First-principles data

According to ωB97M-V//ωB97X-D3(BJ), the gas-phase dissociative electron attachment e⁻ + HfClBr2 → HfClBr⁻ + Br (remark: not checked against measurements) has a thermochemical threshold energy at 0 K of 2.97 eV.
According to CCSD(T)//ωB97X-D3(BJ), the polar dissociation of an isolated NiCl2(PH3) molecule to NiCl(PH3)⁺ and Cl⁻ by electron impact (remark: not checked against measurements) has a thermochemical threshold energy at 0 K of 7.74 eV.
According to B2GP-PLYP-D3(BJ)//ωB97X-D3(BJ), the gas-phase dissociative ionization e⁻ + SnCl2(NCMe) → SnCl2 + MeCN⁺ + 2 e⁻ (NCMe: acetonitrile) (remark: not checked against measurements) has a thermochemical threshold energy at 0 K of 12.69 eV.
According to PBE0-D3(BJ)//ωB97X-D3(BJ), the gas-phase dissociative electron attachment e⁻ + AlH(NEtMe) → AlH + NEtMe⁻ (remark: not checked against measurements) has a thermochemical threshold energy at 0 K of 2.00 eV.
According to B2GP-PLYP-D3(BJ)//ωB97X-D3(BJ), the gas-phase dissociative ionization e⁻ + Ru(C6H6)(C4H6) → Ru(C6H6)⁺ + 1,3-C4H6 + 2 e⁻ (ligand: butadiene) (remark: not checked against measurements) has a thermochemical threshold energy at 0 K of 10.27 eV.
At the ωB97M-V//ωB97X-D3(BJ) level, the gas-phase ion-pair formation e⁻ + COCl2 → ClCO⁺ + Cl⁻ + e⁻ (remark: not checked against measurements) shows a thermochemical threshold energy at 0 K of 8.01 eV.
According to r2SCAN-D4//ωB97X-D3(BJ), the gas-phase ion-pair formation e⁻ + EtCOOH → CH3CH2CO⁺ + OH⁻ + e⁻ (parent molecule: propionic acid) (remark: not checked against measurements) has a thermochemical threshold energy at 0 K of 9.77 eV.
According to ωB97M-V//ωB97X-D3(BJ), the gas-phase dissociative ionization e⁻ + GaH2(OtBu) → GaH(OtBu)⁺ + H + 2 e⁻ (remark: not checked against measurements) has a thermochemical threshold energy at 0 K of 10.01 eV.
According to PBE0-D3(BJ)//ωB97X-D3(BJ), the gas-phase dissociative ionization e⁻ + CF3COF → CF2CFO⁺ + F + 2 e⁻ (parent molecule: trifluoroacetyl fluoride) has a thermochemical threshold energy at 0 K of 14.42 eV.
According to ωB97M-V//ωB97X-D3(BJ), the gas-phase ion-pair formation e⁻ + MoCpCl → MoCp⁺ + Cl⁻ + e⁻ (remark: not checked against measurements) has a thermochemical threshold energy at 0 K of 7.47 eV.
At the CCSD(T)//ωB97X-D3(BJ) level, the electron-induced loss of a singly charged iodine cation from gas-phase GeH3I leaving neutral GeH3 and 2 free electrons (remark: not checked against measurements) shows a thermochemical threshold energy at 0 K of 13.04 eV.
According to PBE0-D3(BJ)//ωB97X-D3(BJ), the gas-phase dissociative ionization e⁻ + Si(iPr)F2 → Si(iPr)F + F⁺ + 2 e⁻ (remark: not checked against measurements) has a thermochemical threshold energy at 0 K of 22.68 eV.
At the B2GP-PLYP-D3(BJ)//ωB97X-D3(BJ) level, the gas-phase dissociative electron attachment e⁻ + ZrCp2Cl → ZrCpCl + Cp⁻ (remark: not checked against measurements) shows a thermochemical threshold energy at 0 K of 2.85 eV.
According to ωB97M-V//ωB97X-D3(BJ), the gas-phase DI process e⁻ + Ir(SiH3)(CO)4 → 2e⁻ + Ir(CO)4⁺ + SiH3 (remark: not checked against measurements) has a thermochemical threshold energy at 0 K of 9.70 eV.
At the PBE0-D3(BJ)//ωB97X-D3(BJ) level, dissociative electron attachment to gas-phase HfCl4(CO) yielding Cl⁻ and HfCl3(CO) (remark: not checked against measurements) shows a thermochemical threshold energy at 0 K of 0.95 eV.
At the ωB97M-V//ωB97X-D3(BJ) level, the gas-phase dissociative ionization e⁻ + Ge2H4 → GeH2⁺ (as loosely held pieces) + GeH2 + 2 e⁻ (parent molecule: digermene) (remark: not checked against measurements; unsure, as CCSD(T) disagrees) shows a thermochemical threshold energy at 0 K of 10.27 eV.